Calculated properties

[r2SCAN+rVV10] epsilon-Ni3N, Cu(Ni), 1/18 substitution (remark: doubtful: it includes the strain energy of another functional's geometry): substitution energy = 0.40 eV